* AlN(0001) with 75% OH and 25% H₂O on the top-layer Al sites, Cl atom (bonded to Si; accepting 2 H bonds from O; one of 2 alike) of intact adsorbed SiCl4, coverage = 1.00/nm2: PBEsol ΔSCF on r²SCAN+rVV10 geometries (remark: its lab check passed, but had no case like this; the slab has an unscreened polarization field; the surface is metastable, as it has a lower form; partly dissociated, with a bond stretched by over 18%; the slab's own field lowers the top's lines by roughly 0.55 eV against the substrate's; a bond of the surface opens) Cl 2p3/2 core-level binding energy (CLBE, from the surface's pre-adsorption vacuum level, aligned to one measured peak) 203.38 eV
* wurtzite-structure AlN containing 8.33 at.% zinc and 8.33 at.% zirconium relative to total cations, film orientation (0001), biaxial strain -3%, one Al₄₀Zn₄Zr₄N₄₈ SQS, switching path: uniform, via layered hexagonal: HSE06 on r²SCAN+rVV10 geometries theoretical VBM–CBM gap (at the transition state) 3.15 eV